Simulation summary

ZrTiN2 (R-3m), at 5 GPa / PBE / lattice constant a: 3.120 Å / lattice constant c: 15.20 Å / density: 6.494 g/cm³ / mean distance to the nearest neighbour: 2.179 Å / shortest distance from Ti to its first shell of neighbours: 2.154 Å / longest distance from Ti to its first shell of neighbours: 2.154 Å
W2Mo2S7Se (Pm), -2% uniaxial strain along [010] / PBE+D3(BJ) / lattice constant a: 5.506 Å / lattice constant b: 3.105 Å / lattice constant c: 12.24 Å / density: 6.851 g/cm³ / mean distance to the nearest neighbour: 2.404 Å / shortest distance from W to its first shell of neighbours: 2.391 Å